[HSE06 hybrid DFT] monoclinic K₃Nb₂AsSe₁₁ (Cc, monoclinic), r2SCAN+rVV10 optimized structure: calculated lowest direct bandgap = 2.01 eV